Q: What does r2SCAN+rVV10 give for Zn-Ti co-doped wurtzite AlN with 16.7% Zn and 16.7% Ti on the cation sites ((0001) film at +3% biaxial strain, one quasi-random Al32Zn8Ti8N48 cell, single domain)?
A: The clamped-ion piezoelectric constant e33 is -0.52 C/m², the internal-strain part of the piezoelectric constant e33 is 3.12 C/m² and the clamped-ion elastic constant C33 is 372 GPa.

Task: estimate the ωB97M-V//r2SCAN+rVV10 result for the reaction Hf* + 4 F* + 2 HNMe2(g) → Hf vacancy + HfF2(NMe2)2(g) + 2 HF(g) at a top Hf atom (originally bonded to 5 F and 1 O) on amorphous HfO$_{2}$ film surface carrying 6.7 fluorine atoms per nm² (1.19 nm² cell) (remark: r2SCAN+rVV10 missed its lab check on which materials etch; one patch of a glass that a learned potential made; the surface is metastable, as it has a lower form).
Answer: overall reaction energy per atom removed 6.74 eV

Task: estimate the ωB97M-V//ωB97X-D3(BJ) result for the gas-phase abstraction pathway from Zn(C$_{2}$H$_{5}$)$_{2}$ + H to Zn(CH$_{3}$CH)(C$_{2}$H$_{5}$) + H$_{2}$.
Answer: Eckart tunneling factor at the highest transition state (100 °C) 3.5, Eckart tunneling factor at the highest transition state (200 °C) 2.2, Eckart tunneling factor at the highest transition state (300 °C) 1.7 and Eckart tunneling factor at the highest transition state (400 °C) 1.5

Q: What does harmonic transition-state theory on r2SCAN+rVV10//rev-vdW-DF2 give for the reaction Mo(HF)NF2* → MoNF2* + HF* on Mo/N-terminated β-Mo2N(001) (remark: the same calculation in rev-vdW-DF2 missed its lab check on barriers)?
A: The log10 of the forward rate constant in s⁻¹ (200 °C) is 8.6, the log10 of the forward rate constant in s⁻¹ (300 °C) is 9.4 and the log10 of the forward rate constant in s⁻¹ (400 °C) is 10.0.

Task: estimate the r2SCAN on r2SCAN+rVV10 geometries result for a Si atom (bonded to H, and to 3 Mo of the surface) of intact adsorbed Si2H6 on bare Mo(110) slab (coverage 0.89 per nm²) (remark: partly dissociated, with a bond stretched by over 18%; at best metastable, as a reacted form is lower).
Answer: Bader charge of Si (ground state) 1.16 e, Bader charge of Si (with the core hole, counting its charge) 0.17 e and adsorbate's gain of Bader electrons with the core hole (which overstates the charge transfer) 1.62

Q: What does DFT-LDA give for an antiparallel bilayer of GaSe-type AlS on H-MoTe2 sliding from AbA BaaB to AbA CbbC stacking (sites lettered from the bottom, anions in capitals, strained to a common lattice) (remark: not checked against measurements)?
A: The peak interlayer shear stress (out of AbA BaaB stacking) is 479 MPa.

Task: estimate the RPBE on r2SCAN+rVV10 geometries result for one Pd atom on a substrate-free 1T-PtS$_{2}$ single layer with an isolated S vacancy in the upper atomic plane of S (remark: the same calculation in r2SCAN+rVV10 missed its lab check).
Answer: binding energy (at its deepest site, against the free atom, positive if bound) 3.22 eV, energy relative to the free atom (at the transition state for passing through) 0.34 eV, energy relative to an adatom on the pristine sheet (at its deepest site) -1.52 eV and energy relative to an adatom on the pristine sheet (at the transition state for passing through) 2.04 eV

Task: estimate the DFT (r2SCAN) result for missing O atom near the interface of amorphous Al$_{2}$O$_{3}$ with amorphous InGa$_{3}$Zn$_{2}$O$_{8}$ (6.5 Å into the amorphous InGa3Zn2O8 from interface 2, at a site bonded to 1 Ga + 2 In + 1 Zn, Fermi level at the VBM of amorphous InGa3Zn2O8, against O2 molecules) (remark: one site in one model; a nearby site is lower; a lower state of another sort isn't counted; not converged with the cell's size; a lower structure may be missing; not checked against measurements).
Answer: formation energy (charge +2) 0.67 eV

Task: estimate the HSE06//r2SCAN+rVV10 result for the reaction O(surface) + 2 HF(g) → 2 F(surface) + H2O(g) on structurally rearranged fluorine-bearing amorphous SiO$_{2}$ with 1.4 oxygen atoms per square nanometer each replaced by 2 F (1.45 nm² cell) (remark: not checked against measurements; one patch of a glass that a learned potential made).
Answer: mean reaction energy (from zero up to this coverage) -1.13 eV and mean reaction energy (from 0.7 per nm² up to this coverage) -1.02 eV

Task: estimate the LAK on r2SCAN geometries result for an O atom (neighbours Ga at 1.83 Å (which has 4 O), Zn at 1.87 Å (3 O), Zn at 1.97 Å (4 O); 2.94 Å from the defect) at an O vacancy (charge +1; the missing O was bonded to 1 Ga and 2 Zn; nearest metals Zn at 1.6 Å, Ga at 1.8 Å, Zn at 2.4 Å, Ga at 3.2 Å and Zn at 3.4 Å) in amorphous Ga-Zn oxide (Ga:Zn = 1:2) (remark: a learned potential made the glass; this form is never the stable one in HSE06).
Answer: net s spin on the atom (in its PAW sphere) 0.003 electrons and net p spin on the atom (in its PAW sphere) 0.075 electrons

Task: estimate the optB86b-vdW result for 2L-HfS$_{2}$ (antiparallel, AbC AcB → AbC BaC sliding) (under a vertical pressure of 8 GPa, sites lettered from the bottom, anions in capitals) (remark: the same calculation in r2SCAN+rVV10 missed its lab check; sensitive to the choice of valence shells).
Answer: width of a shear domain wall (Frenkel-Kontorova model) 2.22 nm

Task: estimate the DFT-LDA result for polar orthorhombic (Pca21) HfO2 with Mg on 3.12% of the cation sites and compensating vacancies on 1.56% of the O sites (clamped to the polar phase's (001) plane at -2% biaxial strain, in its own lowest orientation, one quasi-random Hf31MgO63 cell) (remark: not checked against measurements).
Answer: energy relative to the polar Pca21 film -25.7 meV per formula unit